Simulation summary

DFT-r2SCAN run on intermetallic TiPtAu (P4/nmm) finished: interband contribution to ε2 at 3 eV = 25, interband contribution to ε2 at 5 eV = 9.9
DFT-r2SCAN run on intermetallic Mn2RhPt (I4/mmm) finished: interband contribution to ε2 at 3 eV = 20, interband contribution to ε2 at 5 eV = 6.2
DFT-r2SCAN run on Ag3ZnAl2 (Pmmn) finished: interband contribution to ε2 at 3 eV = 14, interband contribution to ε2 at 5 eV = 3.3
r2SCAN+rVV10 run on barium palladium bismuth arsenide Ba3Pd4Bi2As2 (P-3m1) finished: interband contribution to ε2 at 3 eV = 5.0, interband contribution to ε2 at 5 eV = 7.6